Calculated properties

[PBE] tetragonal Zr3GeO8 (space group I-42m, #121): computed minimum direct energy gap = 4.15 eV
[HSE06] CsRbO (space group P21/c): computed minimum direct energy gap = 2.96 eV
[HSE06] orthorhombic RbAlTi2O6 (space group Immm, #71): computed minimum direct energy gap = 4.81 eV
[HSE06] orthorhombic Rb2PbF6 (space group Cmcm, #63): computed minimum direct energy gap = 4.49 eV
[r2SCAN] BaSr3SiI4 (space group C2/m): computed minimum direct energy gap = 0.68 eV
[HSE06] Ga4SeS5 (space group P1): computed minimum direct energy gap = 2.69 eV
[HSE06] BeB2O4 (space group P-1): computed minimum direct energy gap = 9.42 eV, ρ = 3.18 g/cm^3, energy above the lowest-energy combination of other phases = 12 meV/atom
[HSE06] orthorhombic Na2ZnPo2 (space group Ibam, #72): computed minimum direct energy gap = 1.58 eV